DFT results

At the r2SCAN level, Ga substituting for In (site 4 of 4) in In2SiO5 [P-1] (1 in 8) shows a lattice constant a of 6.220 angstrom, a unit-cell edge length b of 7.627 angstrom, a c of 8.576 angstrom, an average bond length at the dopant site (6 nearest neighbors) of 2.029 angstrom and a per-atom volume change ΔV/V0 of -2.313 %. According to r2SCAN, monoclinic Sr₂Pt₄Si₃ [C2] has a lattice constant a of 5.903 angstrom, a unit-cell edge length b of 5.903 angstrom and a c of 10.48 angstrom. At the r2SCAN level, N_O (site 1 of 3) in monoclinic BaTiV₂O₈ [C2/m] (1-in-32 replacement) shows a lattice constant a of 8.818 angstrom, a unit-cell edge length b of 5.578 angstrom, a c of 7.564 angstrom, an average bond length at the dopant site (2 nearest neighbors) of 1.882 angstrom and a per-atom volume change ΔV/V0 of 0.839 %. At the r2SCAN level, Ag_Ti in monoclinic TiNb₂C₂ [C2/c] (1-in-6 replacement) shows a lattice constant a of 5.385 angstrom, a unit-cell edge length b of 9.462 angstrom, a c of 5.423 angstrom, an average bond length at the dopant site (4 nearest neighbors) of 2.427 angstrom and a per-atom volume change ΔV/V0 of 1.048 %. At the r2SCAN level, Zr_Ta (3-fold site) in rhombohedral Ta₂NbMoC₃ [R3m] (1-in-8 replacement) shows a lattice constant a of 3.111 angstrom, a c of 30.57 angstrom, an average bond length at the dopant site (3 nearest neighbors) of 2.237 angstrom and a per-atom volume change ΔV/V0 of 1.099 %. According to r2SCAN, S substituting for As (site 6 of 6) in AlBAs2 [P1] (1 in 24) has a lattice constant a of 3.705 angstrom, a unit-cell edge length b of 6.511 angstrom, a c of 9.659 angstrom, an average bond length at the dopant site (4 nearest neighbors) of 2.474 angstrom and a per-atom volume change ΔV/V0 of 0.367 %. At the r2SCAN level, Al_Ge (12-fold site) in rhombohedral Ta₈Ge₅ [R3̄m] (1-in-10 replacement) shows a lattice constant a of 5.581 angstrom, a c of 25.99 angstrom, an average bond length at the dopant site (12 nearest neighbors) of 2.780 angstrom and a per-atom volume change ΔV/V0 of 0.106 %. According to HSE06, orthorhombic Al₃PAs₂ [Cmc2₁] has a lattice constant a of 11.87 angstrom, a unit-cell edge length b of 6.852 angstrom, a c of 6.498 angstrom, a density of 3.290 g/cc, an average nearest-neighbor distance ⟨dNN⟩ of 2.398 angstrom and a smallest interatomic separation of 2.371 angstrom. At the r2SCAN level, Se_As (next to 4 In) in orthorhombic In₃AlAs₂Sb₂ [Pmm2] (1-in-8 replacement) shows a lattice constant a of 4.409 angstrom, a unit-cell edge length b of 4.447 angstrom, a c of 12.47 angstrom, an average bond length at the dopant site (4 nearest neighbors) of 2.773 angstrom and a per-atom volume change ΔV/V0 of 1.201 %. According to r²SCAN+rVV10, WMoS2Se2 [Pmn21] has a lattice constant a of 3.236 angstrom, a unit-cell edge length b of 12.95 angstrom and a c of 5.594 angstrom. At the r2SCAN level, Au_Nb in niobium gallium carbide MAX phase (1-in-16 replacement) shows a lattice constant a of 3.130 angstrom, a c of 13.73 angstrom, an average bond length at the dopant site (3 nearest neighbors) of 2.526 angstrom and a per-atom volume change ΔV/V0 of 0.739 %. At the r²SCAN+D3(BJ) level, Si_Ga (site 1 of 6) in monoclinic ordered GaTe₀.₅S₀.₅ [Cm] (1-in-18 replacement) shows a lattice constant a of 16.37 angstrom, a unit-cell edge length b of 3.924 angstrom, a c of 10.47 angstrom, an average bond length at the dopant site (4 nearest neighbors) of 2.245 angstrom and a per-atom volume change ΔV/V0 of -0.188 %.